First-principles data

Mo(110) with its terrace covered by 3.6 Br per nm², etch step *MoBr + *Br → MoBr2(g) (the Mo is an adatom, and takes Br from the terrace), 1.12 nm² supercell by r2SCAN+rVV10 => Bader charge on the reacting Br atom in the transition state -0.57 e
RuAl(110) with 1.0 Br per nm² on its terrace, etch step *Al + *Br → AlBr(g) (the Al is an adatom, and takes Br from the terrace), 1.00 nm² cell by r2SCAN+rVV10 (remark: r2SCAN+rVV10's magnetism here may be an artefact) => Bader charge on the reacting Br atom in the transition state -0.75 e
Ir(111) with its terrace covered by 3.9 Br per nm², etch step *IrBr + *Br → IrBr2(g) (the Ir is an adatom, and takes Br from the terrace), 1.02 nm² supercell by r2SCAN+rVV10 => Bader charge on the reacting Br atom in the transition state -0.31 e
Cu(100) with its terrace covered by 1.0 Br per nm², etch step *CuBr + *Br → CuBr2(g) (the Cu is an adatom, and takes Br from the terrace), 1.01 nm² supercell by r2SCAN+rVV10 => Bader charge on the reacting Br atom in the transition state -0.49 e